Calculated properties

With DFT (r2SCAN), we obtain for monoclinic Cd₂HgSe₃ (space group Cc, monoclinic) (+1.5% equibiaxial strain in (001)) an E_strain of 3.382 meV atom⁻¹ and a mean in-plane stress (negative in compression) of 1.228 GPa.
Calculations on TiGeO4 (space group I-4m2) (-1% biaxial strain in the (001) plane) with rigid-ion Morse (force field) yield an E_strain of 2.336 meV atom⁻¹ and a mean in-plane stress (negative in compression) of -3.479 GPa.